When CuORb (No. 139) is calculated with an optimally tuned hybrid (PBE-based), the tuned share of exact exchange at short range is 27.6 % and the spread of the Wannier function that it's tuned on is 1.23 Å².
We ran r2SCAN on Sb₁₀Sr₁₁ (No. 71) and found that its shear modulus is 23 GPa and its Young's modulus is 57 GPa.
When K₂O₁₂SrV₄ (No. 125) is calculated with r2SCAN+U, the net magnetic moment is 0.00 μB per atom.
We ran a hydrogen-like model (on r2SCAN+rVV10's band mass) on Cuᵢ in tetradymite-type Bi₂SeTe₂ (No. 166) (remark: a hydrogen-like estimate) and found that its defect's donor level, below the conduction-band bottom is 0.00 eV and its defect's deepest level, from the nearer band edge is 0.00 eV.
When the (102) surface of chalcopyrite MgSiN2 (I-42d) is calculated with r2SCAN, the surface energy is 2.38 J/m².
When K3YSi2O7 (P63/mcm) is calculated with r2SCAN, the bulk modulus is 95 GPa.
When the (101) surface of MgPd (P4/mmm) (slab: large) is calculated with RPBE (remark: relaxed again to a c axis 8% shorter than its try's), the adsorption energy of H by RPBE is -0.227 eV, the adsorption energy of CO by RPBE is -0.78 eV and the adsorption energy of H less that of CO by RPBE is 0.55 eV.
When HOZr₄ (No. 109) is calculated with r2SCAN, the bulk modulus is 129 GPa.
When Ba₃Lu₂O₆ (No. 139) is calculated with DD-RSH-CAM with spin-orbit coupling, the calculated band gap is 5.16 eV.
We ran HSE06 on Sr3In2O6 (I4/mmm) and found that its calculated least direct gap is 3.22 eV, its calculated band gap with spin-orbit coupling is 2.26 eV, its density is 5.66 g/cm³ and its energy above competing phases is 74 meV/atom.
When the (111) surface of Cu5Au3 (Cmmm) is calculated with RPBE, the surface energy is 0.93 J/m².
When PbS₃ (No. 41) is calculated with r2SCAN+rVV10, the volume is 24.5 Å³ per atom.